Computed values

| Compound | Space group | Case | Functional | Remark | Result |
|---|---|---|---|---|---|
| amorphous indium gallium zinc oxide with an atomic ratio of In:Ga:Zn = 3:1:1 | - | Ga atom (with a share of the trapped electrons; neighbours O at 1.89, 1.89 and 1.93 Å; nearest metal Ga at 2.45 Å; 4.5 Å from the defect) at interstitial H (charge -1; as a hydroxyl; nearest metals Zn at 2.5 Å, In at 2.6 Å, In at 2.6 Å, Ga at 2.6 Å and In at 2.9 Å) | r²SCAN | a learned potential made the glass; metals trap two of the electrons, and in HSE06 such forms are almost never as stable as charge +1; includes a lasting rearrangement of the glass | s-electron gain inside the atomic sphere vs. the same atom with no defect 0.09 |
| β-Si3N4(0001) with 6.0 Cl and 6.0 NH per nm² | - | etch step Cl2(g) → Cl (near the surface, with no covalent bond to it) + Cl (on the site's own Si), with the surface's Si-Cl parted, which frees Cl, where Cl isn't free, but shares its unpaired electron with Cl, 2.6 Å away (the first reaction of Cl2 near the Si-N back bond (to *N) of (*N)2(*NH)SiCl), 1.50 nm² cell | HSE06-D3(BJ)//r²SCAN+rVV10 with a ωB97M-V cluster correction | not checked against measurements | adsorption energy before reaction (negative if bound) -0.21 eV |
| hexagonal AlCV$_{2}$ | P6$_{3}$/mmc | Cr diffusion via vacancies, replacing aluminum, with an aluminum-site vacancy as its partner | PBEsol on r²SCAN geometries | - | magnetic moment of Cr at the transition state 2.09 Bohr magnetons |
| MgO | Fm-3m | Co on Mg's site, charge -1, spin 1, about Oh symmetry, nucleus: Co with 6 O at 2.21 Å, part of the defect and with the most spin | r²SCAN on HSE06 geometries | transition-metal guests' couplings missed their lab check; the orbital term is left out, and may be large; in a test radical the isotropic part was over 25% off the all-electron value | isotropic hyperfine coupling constant of ⁵⁹Co -165 MHz; ⁵⁹Co dipolar hyperfine term A$_{dip}$ (A$_{∥}$ = A$_{iso}$ + 2A_dip) 0.00 MHz |
| model 2 of an amorphous SiO$_{2}$ film on amorphous InGaZnO$_{4}$ | - | In atom (bonded to 5 O at 2.05 to 2.21 Å; 5.7 Å from the defect's centre; 3.4 Å into the amorphous InGaZnO4 from the interface) at an O vacancy with added H (charge +3; 0.6 Å into the amorphous InGaZnO4 from the interface) in a stack | PBEsol ΔSCF on HSE06 geometries | atoms' shifts narrowly missed their lab check; one small model of the interface; includes a wider rearrangement of the stack; atoms move off their sites; the passivant doesn't stay bonded at the defect | In 3d chemical shift from the average binding energy in the bulk-like region of the amorphous InGaZnO$_{4}$ in the absence of the defect 0.68 eV; In 3d initial-state shift with respect to the average binding energy in the interior of the amorphous InGaZnO$_{4}$ without the defect 0.71 eV; core-hole relaxation contribution to the In 3d chemical shift vs. the defect-free a-InGaZnO$_{4}$ interior average -0.03 eV |
| adsorbate-free Ti (0001) facet | - | surface Ti atom (bonded to 9 Ti, and to 3 C of the adsorbate; 0.2 Å above the adsorbate-free surface's top heavy atom) beside reacted acetylacetone (enol) (split into C5H7O (on Ti), O (on Ti) and H (on Ti)), surface coverage 0.84 nm⁻² | PBEsol ΔSCF on r²SCAN+rVV10 geometries | its lab check passed, but had no case like this; other products may be lower | Ti 2p3/2 core-level binding energy relative to E$_{F}$ (calibrated against one experimental peak) 453.75 eV; ΔBE(Ti 2p3/2) vs. the substrate peak 0.01 eV |
| α-Al2O3 | R-3c | Hf on Al's site next to La on Al's site, charge 0, spin 1/2, about C3 symmetry | HSE06 | - | total spin-up minus spin-down population of the Al atoms 0.02 electrons; total spin-up minus spin-down population of the Hf atoms 0.53 electrons; total spin-up minus spin-down population of the La atoms 0.14 electrons; total spin-up minus spin-down population of the O atoms 0.30 electrons |
| amorphous SiO2 with 4.1 OH per nm² | - | C atom (in C4H11OSi; bonded to 3 H and Si; one of 2 alike) of the adsorbed product of the step O-H* + SiMe3(OEt) → O-SiMe2(OEt)* + CH4, coverage 0.69 per nm² | HSE06 ΔSCF on r²SCAN+rVV10 geometries | not checked against measurements; one small patch, and a learned potential made the glass; the surface is metastable, as it has a lower form; the product may have lower forms | core-level C 1s binding-energy shift (relative to C bonded to 3 H and Si in gaseous SiMe3(OEt)) 0.08 eV |
| cubic AlIr | Pm$\bar{3}$m | W diffusion via vacancies, replacing aluminum, with an aluminum-site vacancy as its partner | optB86b-vdW on r²SCAN geometries | the same calculation in r2SCAN missed its lab check; may not be converged with the cell's size | diffusion activation energy at constant vacancy concentration 3.08 eV |
| reaction Rh(acac)(cod)* → Rh(cod)* + acac* on Rh(111) precovered with 11.4 Al per nm² | - | 1.57 nm² cell, acac: acetylacetonate, cod: 1,5-cyclooctadiene | harmonic transition-state theory on rev-vdW-DF2 | this method missed its lab check on clean surfaces' barriers; a bond is so stretched that an adsorbate may be little more than its pieces; the layer has a lower arrangement that the search missed; the search may have missed a lower arrangement of the layer; may be too fast, as any rise to the separated fragments isn't counted | log10 of the forward rate coefficient in s⁻¹ at 200 °C 12.1; log10 of the forward rate coefficient in s⁻¹ at 300 °C 12.2; log10 of the forward rate coefficient in s⁻¹ at 400 °C 12.3 |
| triclinic Ge$_{4}$SSe$_{3}$ | P$\bar{1}$ | substitutional Cd on the Ge site (Cd$_\text{Ge}$), ordered alloy, Wyckoff position 2i, coordination 1 S + 2 Se, d$_{avg}$ = 2.53 Å, Δμ = 0 relative to the pure elements | rev-vdW-DF2 with HSE06 band edges | not checked against measurements | defect formation energy at mid-gap 0.02 eV; lowest-formation-energy charge state at midgap 0.00 e |
| Ga vacancy point defect near the junction of GaN(0001) and Al$_{0.5}$Ga$_{0.5}$N lattice-coherent with it in the plane | - | interface 1 between Ga-polar GaN (0001) and Al$_{0.5}$Ga$_{0.5}$N, 3.6 Å into the GaN, site with 4 N bonds, ε$_{F}$ at VBM of GaN, α-Ga reference | r²SCAN | one site in one model; a broken-symmetry spin state; not checked against measurements | E$_{form}$(q = +1) 7.39 eV |
| orthorhombic SiTi | Pnma | Ga diffusion via vacancies, substituting for Si, with an Si vacancy partner, cell setting b < c < a, rich conditions bounded by the elemental phases or by spontaneous vacancy formation, other compounds neglected | optB86b-vdW on r²SCAN geometries | the same calculation in r2SCAN missed its lab check; diffusion in real samples may be far faster | activation energy of diffusion with equilibrium vacancies, Ti-rich 4.06 eV; activation energy of diffusion with equilibrium vacancies, Si-rich 5.60 eV |
| nickel at the coincidence interface of rhodium (111) with silicon-terminated 3C-SiC(111) | - | energetically preferred site, 0.75 nm² of interface per solute atom, 4:3 surface cells matched at 30°, mismatch strain of 0.7% and 0.7% taken up by SiC | r²SCAN | an idealized interface, with no sites tried inside the SiC | shortest Ni–Rh interatomic distance involving the solute 2.63 Å; Bader charge of the nickel solute 0.26 e; Hirshfeld magnetic moment of the Ni solute 0.86 Bohr magnetons; Voronoi volume of the Ni solute 13.3 Å3 |
| Co(iPr-dad)2 adsorbed on Si-terminated CoSi2(111) precovered with 6.1 Co per nm² | - | 1.49 nm² cell, iPr-dad: 1,4-diisopropyl-1,4-diazabutadiene | rev-vdW-DF2 | - | Bader charge on the adsorbate (net) -0.64 e; adsorption-induced work function shift Δφ -1.39 eV; harmonic ν$_{max}$ of the adsorbate 3061 1/cm |
| MoSi2 | - | step along [3-31] on the (110) surface, C11b structure, unreconstructed, one layer high | RPBE on rescaled PBEsol geometries | the same calculation in r2SCAN+rVV10 missed its lab check; not converged with the slab's thickness or the k-mesh | step energy ratio β/β_[1$\bar{1}$0] (per unit length) 2.71 |